DFT results

[hybrid DFT (HSE06)] Ba2Sr4Se3Te3 (C2/m, #12) (remark: doubtful: it includes the strain energy of another functional's geometry): mixing energy relative to Ba2SeTe and Sr2SeTe in the R-3m structure = 12.30 meV per atom